Computed values

Task: estimate the DFT-r2SCAN result for DyCuOSe in #129 (remark: doubtful: so small a gap may close between the k-points).
Answer: calculated band gap 0.07 eV